* HfFe6Ge6 [P6/mmm], transition: Néel: r2SCAN linear response mean-field Néel temperature by linear response 2250 K, Curie-Weiss temperature by linear response 1961 K